First-principles data

DFT-PBE gives K2Li3GaO4 (P21/c) (+1.6% biaxial strain in the (001) plane) a distance from K to its farthest first-shell neighbor of 3.089 Å and a strain perpendicular to the (001) plane of -1.062 %.
DFT (LDA) gives ScAlAs2 (P3m1) (pressure: 4 GPa) a theoretical band-gap energy of 1.4 eV.
DFT-PBEsol predicts that Au2Pb (Fd-3m) ((001) in-plane biaxial strain of +2%) has a wavenumber of the lowest-lying optical phonon at the Brillouin zone centre (negative if imaginary) of -25.63 cm^-1.
DFT (r2SCAN) predicts that ordered Mg0.2Hg0.8S (I-4) (uniaxially strained by +3% along [110]) has a ΔE vs. the undeformed cell of 2.499 meV atom⁻¹ and a uniaxial stress (+ tensile, − compressive) of 1.117 GPa.